First-principles data

tetratin triphosphide (Sn₄P₃) (R3̄m), +0.75% uniaxial strain along [11-20]
functional: GGA-PBE
average transverse strain: -0.224 %

Ni5Zn4Ga (P4/m), -3.6% uniaxial strain along [001]
functional: GGA-PBE
average transverse strain: 1.466 %

Li₃Cu₃PAs (P3m1), -1% uniaxial strain along [1-100]
functional: GGA-PBEsol
average transverse strain: 0.384 %

Cu2ZrP2 (P-3m1), -1.2% uniaxial strain along [0001]
functional: GGA-PBEsol
remark: doubtful
average transverse strain: 0.317 %

delta′-niobium nitride (P6₃/mmc), +1% uniaxial strain along [0001]
functional: GGA-PBE
average transverse strain: -0.202 %

cesium manganese chloride (CsMnCl₃) (R3̄m), -1.5% uniaxial strain along [1-100]
functional: GGA-PBEsol
remark: not the ground state
average transverse strain: 0.377 %

NbMo₃C₂N₂ (P3m1), -1.6% uniaxial strain along [11-20]
functional: GGA-PBEsol
average transverse strain: 0.367 %

PbSn₄S₅ (I4/mmm), -2% uniaxial strain along [110]
functional: GGA-PBEsol
average transverse strain: 0.173 %

Hf₈N₅ (P4̄m2), +1.2% uniaxial strain along [001]
functional: r²SCAN
average transverse strain: -0.272 %

HfTiTa₂Nb₂C₆ (P3m1), +2.4% uniaxial strain along [0001]
functional: GGA-PBEsol
average transverse strain: -0.563 %

TiRuIrAl (P4mm), +1.5% uniaxial strain along [001]
functional: GGA-PBEsol
average transverse strain: -0.372 %

In₃Ga₂Al₃N₈ (P3m1), +1.2% uniaxial strain along [11-20]
functional: GGA-PBE
average transverse strain: -0.306 %

Ta₂TiCo₉ (P3̄m1), -1.2% uniaxial strain along [0001]
functional: GGA-PBE
average transverse strain: 0.263 %

Pb₂ZrSnO₆ (P4mm), -2.4% uniaxial strain along [001]
functional: GGA-PBEsol
average transverse strain: 0.635 %

In₃Al₅N₈ (P3m1), +4.5% uniaxial strain along [0001]
functional: GGA-PBEsol
average transverse strain: -0.984 %

Pt₃In₂ (P6₃/mmc), -0.75% uniaxial strain along [0001]
functional: GGA-PBEsol
average transverse strain: 0.134 %

Sc₃InGaN₅ (I4mm), +1% uniaxial strain along [001]
functional: GGA-PBEsol
average transverse strain: -0.249 %

rhombohedral lithium niobate (R3c), +1% uniaxial strain along [1-100]
functional: GGA-PBE
average transverse strain: -0.240 %

rutile magnesium fluoride, +0.8% uniaxial strain along [110]
functional: GGA-PBE
average transverse strain: -0.119 %

InAlO₃ (R3c), -1% uniaxial strain along [1-100]
functional: GGA-PBEsol
average transverse strain: 0.310 %

Hf₂CoNiSi₂ (R3m), -0.5% uniaxial strain along [0001]
functional: GGA-PBEsol
average transverse strain: 0.177 %

CoPtNi (P3m1), +1.5% uniaxial strain along [11-20]
functional: GGA-PBEsol
average transverse strain: -0.435 %

AlBN₂ (P3m1), -1.2% uniaxial strain along [0001]
functional: GGA-PBEsol
average transverse strain: 0.245 %

zinc sulfide (ZnS) (P3m1), +0.8% uniaxial strain along [1-100]
functional: r²SCAN
average transverse strain: -0.228 %